{"compound": "amorphous Ge9Se81S10", "method": "r²SCAN with HSE06's shift", "remark": "a learned potential made the glass", "refractive index at 1550 nm": 2.553}